Calculated properties

According to r2SCAN+rVV10 shifted to the HSE06 gap, K3LaP2S8 in P21/c has a long-wavelength refractive index of 2.08, an ε<sub>∞</sub> of 4.34, a refractive index n (λ = 589 nm) of 2.16, a long-wavelength birefringence of 0.021, a birefringence Δn at 589 nm of 0.031 and a V<sub>d</sub> of 20.